Computed values

## HfTi4Zn5 in P4/mmm
r²SCAN results
5d-projected local density of states at the Fermi level per eV per hafnium atom: 0.36
3d-projected local density of states at the Fermi level per eV per titanium atom: 0.44
3d-projected local density of states at the Fermi level per eV per zinc atom: 0.007

## UCr₂Na₂Se₆ in C2/m
r²SCAN results
m_e*[010]: 0.78 m_e
electron effective mass along a direction 2° from [100]: 0.83 m_e
effective mass of electrons at an angle of 2° to the normal of the ab plane: 5.0 m_e

## HfTa2Mo in Immm
r²SCAN results
wavelength of the dip in R(λ): 500 nm
reflectance at the dip: 47 %

## IrLu₆O₁₂ in R-3
r2SCAN shifted to the HSE06 gap results
n_⊥c (λ = 589 nm): 3.14
real part of the refractive index for E ∥ c at 589 nm: 3.48